As measured, bulk Ga0.2In0.8Sb (alloy, F-43m) has a band gap of 0.23 eV (polycrystal, 300 K, electrical and optical). At the PBE level, the (100) surface of In4GaSb5 (I-4m2) (4.6 Å film) shows a computed direct gap E_g,dir of 0.754 eV.
According to HSEsol, the Y3C2I(11-20) surface (P-3m1) (t_film = 3.7 Å) has a computed direct gap E_g,dir of 0.373 eV.
Measurements on bulk GaP (zincblende, F-43m) find a smallest direct gap of 2.89 eV (0 K). According to r²SCAN, the zinc-blende gallium phosphide(110) surface (F-43m) (t_film = 15.4 Å) has a computed direct gap E_g,dir of 2.018 eV.
According to r²SCAN, a 2D form of Mo2Te3S (Cm) (1 monolayer) has a computed direct gap E_g,dir of 1.236 eV.
At the HSE06@PBE level, In4Se3S (C2/m) shows a computed direct gap E_g,dir of 1.178 eV.
At the PBEsol level, the LiSbF2Br2(100) surface (Pmn2_1) (t_film = 3.9 Å) shows a computed direct gap E_g,dir of 3.021 eV.
According to PBEsol+D3(BJ), Ga3PAs2 (Pmn2_1) has a computed direct gap E_g,dir of 0.957 eV.
According to HSE06@PBE, the Ga2AlPAs2(010) surface (Cm) (t_film = 7.9 Å) has a computed direct gap E_g,dir of 2.081 eV.